Te3MoO12 (R-3), (0001) biaxial strain, ε = +1%; PET-OMat-S (machine-learned potential); cell volume per atom 12.9 A^3/atom
Mg2GeSiN4 (Pc), +2.4% uniaxial strain along [100]; PET-OMAD-S (machine-learned potential); cell volume per atom 11.4 A^3/atom
La2Sn (P63/mmc); GGA-PBE; lowest zone-center optical phonon frequency (negative if imaginary) 44.92 1/cm
Gd2NClI2 (P-4m2); GGA-PBEsol; net magnetic moment μ 2.33 Bohr magnetons per atom
Mo2HfCN2 (I4/mmm); GGA-PBEsol; cell volume per atom 10.6 A^3/atom
SiWO4 (Cmmm), on the lattice of SiGeO4; GGA-PBEsol (remark: doubtful); density of states within about 0.2 eV of the Fermi energy 0.328 states/eV per atom
AlB3N4 (Imm2); PBE+D3(BJ); cell volume per atom 9.8 A^3/atom
ScTaCl8 (P2), applied [010]–[100] shear of +4.5%; LDA; strain energy per atom 1.977 meV/atom; τ_shear 0.614 GPa
IrNiSi (F-43m); GGA-PBEsol (remark: doubtful: the cell is unstable against strain in DFT); C11 224.6 GPa; C12 219.2 GPa; C44 -33.25 GPa
In6PN5 (P31m); GFN1-xTB (tight binding) (remark: without LO-TO splitting); highest-frequency Γ mode without LO–TO splitting 429 1/cm
TiTaC2 (Pmmn); LDA; density of states within about 0.2 eV of the Fermi energy 0.305 states/eV per atom
HfMoTe4, ultrathin sheet, isotropic in-plane strain of +0.8%; GGA-PBE (remark: doubtful: the cells may differ in a second way, such as a distortion that only some of them made, so their differences needn't come from the stated change); work function 5.21 eV
Mn6PtNi (P4/mmm); GGA-PBEsol; net magnetic moment μ 0.30 Bohr magnetons per atom
CrNbS4 (P-6m2), (0001) biaxial strain, ε = +1.2%; rVV10 (remark: doubtful); cell length a 3.280 angstrom; lattice parameter c 12.08 angstrom; ρ_calc 4.030 g cm⁻³; average nearest-neighbor distance ⟨dNN⟩ 2.428 angstrom; minimum first-shell distance around S 2.372 angstrom; first-shell S bond distance (max.) 2.483 angstrom
HgZn4Se4Te (Imm2), (001) biaxial strain, ε = +1.2%; GGA-PBE; electron effective mass 0.05 m0
vacancy-ordered double perovskite potassium hexachlorotitanate; GGA-PBEsol (remark: doubtful); reciprocal of the direction-averaged inverse hole effective mass 1.357 m0
Pd2TeSeS2 (Pc), +3.6% uniaxial strain along [001]; r²SCAN; cell length a 5.688 angstrom; unit-cell parameter b 5.838 angstrom; ρ_calc 5.619 g cm⁻³; average nearest-neighbor distance ⟨dNN⟩ 2.336 angstrom; minimum first-shell distance around S 2.264 angstrom; first-shell S bond distance (max.) 2.429 angstrom
Mg3GaAlO6 (R3m), ε_[0001] = +1%, uniaxial; r²SCAN; mean ε_trans -0.234 %
TiVGe2Si2 (F222), applied [001]–[100] shear of +3.38%; MACE-MPA-0 (machine-learned potential); strain energy per atom 5.960 meV/atom; τ_shear 3.926 GPa
Ba2SnTiO6 (Amm2), ε_[001] = +1%, uniaxial; r²SCAN; strain energy per atom 0.848 meV/atom; uniaxial stress (tension positive) 1.987 GPa
TiNbAlC (P-6m2); PET-OMAD-S (machine-learned potential) (remark: without LO-TO splitting); highest-frequency Γ mode without LO–TO splitting 659 1/cm
zinc-blende silicon carbide, applied [001]–[110] shear of +4.5%; GLLB-SC; calculated Eg 2.17 eV; vs experimental value: unstrained SiC (3C, F-43m): band gap = 2.4 eV (indirect, low temperature)
AlGaAs2 (Cm); MACE-MPA-0 (machine-learned potential); E_f -0.42 eV atom⁻¹
NaYbS2 (R-3m); r²SCAN (remark: 4f levels left out); reciprocal of the direction-averaged inverse hole effective mass 0.541 m0